First-principles data

crystal, symmetry, system, functional, remark, result, experiment
MgMnSSe, #160, -, PBEsol, not the ground state, formation enthalpy -0.83 eV atom⁻¹, -
MnFePtNi, #99, -, PBEsol, -, average DOS within approximately ±0.2 eV of the Fermi level 0.762 states/eV per atom; mean carrier speed at the Fermi energy 3.504 10⁵ m/s; spin polarization near the Fermi level -37.85 %; largest atomic spin magnetic moment 3.414 Bohr magnetons, -
MgPb2SSe2, P-3m1, -, PBE, without LO-TO splitting, maximum zone-center phonon frequency (no LO-TO splitting) 247 cm⁻¹, -
MnSe₂, #205, ferromagnetically ordered, SCAN, -, magnetic moment 1.13 Bohr magnetons per atom, "MnSe2 (P-3m1): saturation moment per atom 1.3 μB (monolayer, film, approximate, MBE-grown on GaSe-seeded GaAs)"
Na₉Ga₄, #63, at p = 1 GPa, PBEsol, doubtful, average DOS within approximately ±0.4 eV of the Fermi level 0.407 states/eV per atom, -
SnSiO4, Cmmm, +3% biaxial strain in the (001) plane, CHGNet 0.3.0 (machine-learned potential), -, lowest ω_opt(Γ) (< 0 if imaginary) 149.8 cm⁻¹, -
rock-salt HfN, #225, -, PBEsol, -, bulk modulus B 286 GPa, bulk modulus 260 GPa
HfMoN₂, #164, -1.6% equibiaxial strain in (10-10), PBE, -, energy relative to the unstrained structure 11.48 meV per atom; mean in-plane stress σ_∥ (positive = tensile) -10.54 GPa, -